DFT results

We ran r2SCAN on P on Si's site in HfSiO4 [I41/amd] (charge -1) (remark: such values missed their lab check; the frozen core may make Si's shifts 10 to 20% too large) and found that its initial-state Si 2p binding-energy shift from the perfect crystal (one atom 2.9 Å from the defect's centre) is -0.28 eV. We ran r2SCAN on an interstitial Fe atom (Fe_i) in 4H-CSi (4H host, defect charge -2) (remark: such values missed their lab check; the frozen core may make Si's shifts 10 to 20% too large) and found that its initial-state Si 2p binding-energy shift from the perfect crystal (mean over 6 atoms 2.2 Å from the defect's centre) is -0.92 eV and its initial-state Si 2p binding-energy shift from the perfect crystal (mean over 3 atoms 3.8 Å from the defect's centre) is -0.91 eV. We ran r2SCAN on the Si-Ti pair (SiN–TiSi) in beta-N4Si3 [No. 176] (+1 charge state, on the 3-fold coordinated N site (N–Si = 1.73 Å)) (remark: such values missed their lab check; the frozen core may make Si's shifts 10 to 20% too large) and found that its initial-state Si 2p binding-energy shift from the perfect crystal (one atom 3.8 Å from the defect's centre) is 0.92 eV and its initial-state Si 2p binding-energy shift from the perfect crystal (one atom 3.9 Å from the defect's centre) is 0.90 eV. We ran r2SCAN on the Au-Se pair (AuSi–SeSi) in Si (charge state -1) (remark: such values missed their lab check; one k-point can split like atoms by about 0.3 eV; the frozen core may make Si's shifts 10 to 20% too large) and found that its initial-state Si 2p binding-energy shift from the perfect crystal (mean over 2 atoms 3.0 Å from the defect's centre, the lower in value of 2 sorts there) is -1.02 eV, its initial-state Si 2p binding-energy shift from the perfect crystal (one atom 3.0 Å from the defect's centre, the higher in value of 2 sorts there) is -0.97 eV, its initial-state Si 2p binding-energy shift from the perfect crystal (mean over 3 atoms 3.1 Å from the defect's centre) is 0.64 eV, its initial-state Si 2p binding-energy shift from the perfect crystal (mean over 2 atoms 4.0 Å from the defect's centre) is -0.08 eV, its initial-state Si 2p binding-energy shift from the perfect crystal (mean over 3 atoms 4.8 Å from the defect's centre) is -0.49 eV and its initial-state Si 2p binding-energy shift from the perfect crystal (mean over 3 atoms 5.0 Å from the defect's centre) is -0.05 eV.